Rb2UO4 (I4/mmm, No. 139)
functional: DFT (r2SCAN)
cell volume per atom: 19.0 Å3/atom